Simulation summary

formula, system, theory, remark, "W 4f7/2 core-level binding energy (CLBE, Fermi-level reference, aligned to one measured peak) [eV]", W 4f7/2 binding energy shift relative to the substrate peak [eV], initial-state contribution to the substrate-referenced tungsten 4f7/2 binding-energy shift [eV], screening component of the substrate-referenced tungsten 4f7/2 binding-energy shift [eV]
bare W(110), "surface W atom (bonded to H and 10 W, and to C of the adsorbate; level with the adsorbate-free surface's top heavy atom) beside reacted GaEt3 (split into C4H10Ga (on W) and C2H5 (on W)), coverage 0.88 per nm²", r²SCAN ΔSCF on r²SCAN+rVV10 geometries, "its lab check passed, but had no case like this; other products may be lower", 31.27, -0.12, 0.03, -0.15